Compound & Space group & Case & Method & Remark & Result \\
\hline
reconstructed fluorinated wurtzite ZnO(10-10) surface bearing F, after adsorption of 1.5 HF molecules per nm² & - & A = 1.34 nm² per surface cell & rev-vdW-DF2//r2SCAN+rVV10 & a rebuilt layer, which a real surface needn't reach & vacuum level shift relative to the unmodified surface, referenced to the electrostatic potential deep in the slab -0.27 eV \\
Mo & Im-3m & free-standing 4.01 nm thick (110) film, 18 atomic layers, 300 K, current along [001] & PBEsol on rescaled r2SCAN geometries & not checked against measurements & ballistic Landauer conductance per unit width at μ − E_F = -0.2 eV 63.7 G₀/nm; ballistic Landauer conductance per unit width at μ − E_F = -0.1 eV 64.2 G₀/nm; ballistic Landauer conductance per unit width at μ − E_F = +0.1 eV 70.1 G₀/nm; ballistic Landauer conductance per unit width at μ − E_F = +0.2 eV 76.2 G₀/nm \\
the gas-phase dissociative electron attachment e⁻ + Nb(NtBu)Br → Nb(NtBu) + Br⁻ & - & - & ωB97M-V//ωB97X-D3(BJ) & not checked against measurements & thermochemical threshold E_th(0 K) 0.86 eV \\
I-adsorbed Ir(111) (θ = 11.8 I/nm², initially adsorbate-free surface) & - & A = 0.76 nm² per surface cell & r2SCAN+rVV10 & a rebuilt layer, which a real surface needn't reach & mean Bader charge per added iodine atom bonded to 1 Ir -0.23 e; d_I-Ir (avg.), added I bound to 1 Ir 2.683 angstrom \\